First-principles data

HSE predicts that a defect pair of an O-for-N substitution and a B-for-Si substitution in β-silicon nitride (charge -1, spin 1/2, on the N site with 3 Si at a mean 1.74 Å, about C1 symmetry, nucleus: N with 1 B at 1.54 Å and 2 Si at 1.70 to 1.71 Å, 1.54 Å from the atom with the most spin) (remark: this charge is never the stable one) has an isotropic ¹⁴N hyperfine coupling a of 15.2 MHz, an axial ¹⁴N hyperfine coupling b (A∥ = a + 2b) of 1.83 MHz, a quadrupole coupling eQVzz/h of ¹⁴N of -2.39 MHz, a field-gradient asymmetry η of 0.51, a net spin on the atom (in its Voronoi cell) of 0.043 electrons and a net s spin on the atom (in its PAW sphere) of 0.004 electrons.